LDA run on NiAl2 in C2/m, +1.5% biaxial strain parallel to (100) finished: calculated E_g = 0.00 eV
rev-vdW-DF2 run on BaMnAs in P4/nmm finished: electronic DOS in a window of about ±0.2 eV centered on the Fermi energy = 0.666 states/eV per atom, spin polarization near E_F = -33.97 %, largest atomic spin magnetic moment = 1.931 μB
r2SCAN run on YAu4In in Cmmm, in the unit cell of YZn4In finished: electronic DOS in a window of about ±0.2 eV centered on the Fermi energy = 0.452 states/eV per atom
HSE06+D3(BJ) run on C9H14Cl6N2O4 in P2_1 finished: calculated E_g = 5.55 eV
r2SCAN run on triple perovskite Ba3CoNb2O9, under +2.25% shear between [0001] and [11-20] (remark: doubtful: the run may have ended in a false, metastable or unconverged electronic or spin state) finished: electronic DOS in a window of about ±0.4 eV centered on the Fermi energy = 0.172 states/eV per atom, spin polarization near E_F = -100 %
r2SCAN run on LaYBi2 in P4/mmm finished: cell volume per atom = 34.4 Å³ per atom
r²SCAN+rVV10 run on PdTeBr in C2/m finished: electron effective mass m* = 0.31 mₑ
HSE06 run on Ag4CuAuNb2Te8 in I-4m2 finished: calculated lowest direct bandgap = 1.817 eV
rMS-RPBEl run on Ga3Al4BN8 in P3m1 finished: m_h* (harmonic average over directions) = 0.696 mₑ
PBEsol run on MgZn2InGaO6 in Pm finished: cell volume per atom = 11.9 Å³ per atom
PBEsol run on Ba2TiSnS6 in P4mm finished: cell volume per atom = 24.3 Å³ per atom
PBEsol run on NbCo2 in P6_3/mmc, -1.6% biaxial strain parallel to (0001) finished: electronic DOS in a window of about ±0.4 eV centered on the Fermi energy = 1.482 states/eV per atom, spin polarization near E_F = -0.82 %, largest atomic spin magnetic moment = 0.045 μB, elastic strain energy = 8.765 meV per atom, average in-plane stress (tensile positive) = -7.547 GPa
LDA run on Fe2Pt3Pd7 in C2/m finished: net spin moment = 0.74 Bohr magnetons per atom
HSE06 run on In2CO in R-3m, +1.6% biaxial strain parallel to (0001) finished: electronic DOS in a window of about ±0.2 eV centered on the Fermi energy = 0.065 states/eV per atom
LDA run on BiTiF6 in R-3 (remark: doubtful: it includes the strain energy of another functional's geometry) finished: formation enthalpy = -3.03 eV atom⁻¹
PBEsol run on Rb2PdPtO4 in Amm2, -2.4% biaxial strain parallel to (100) finished: calculated E_g = 0.00 eV
PBEsol run on V4PbSiN2 in P2/m finished: softest optical mode frequency at q = 0 (negative if unstable) = 49.13 cm⁻¹
EAM (force field) run on Ti6MoCu in Pmmm (remark: doubtful: it relaxed to a cell whose proportions differ from the given one's by over 8%) finished: compression modulus = 123 GPa
HSE06+D3 run on C36H30O6 in P-1 finished: cell volume per atom = 9.5 Å³ per atom
r2SCAN run on In2SnS4 in Cmcm finished: electron effective mass m* = 0.29 mₑ
evGW@r²SCAN run on Rb2TeO2F4 in I4/m, under uniaxial strain of -0.75% in the [100] direction finished: calculated lowest direct bandgap = 8.528 eV, median optical transition energy = 18.82 eV
WC run on SmIr3B in Pm-3m, +1.5% biaxial strain parallel to (001) finished: calculated E_g = 0.00 eV
PBEsol run on KNi2Se2 in I4/mmm, on the lattice of KNi2S2 finished: electronic DOS in a window of about ±0.2 eV centered on the Fermi energy = 1.020 states/eV per atom, Voigt–Reuss–Hill shear modulus = 29.21 GPa, E_Hill = 78.50 GPa, single-crystal elastic constant C11 = 130.5 GPa, single-crystal elastic constant C12 = 74.47 GPa, single-crystal elastic constant C13 = 70.06 GPa
LDA run on Cs2Te5 in C2/m finished: calculated E_g = 0.51 eV